DFT results

hexagonal PbS (lead(II) sulfide) [P6_3/mmc], (11-20) facet, 8.1 Å film by MACE-MPA-0 (machine-learned potential) -> surface formation energy 0.26 J/m²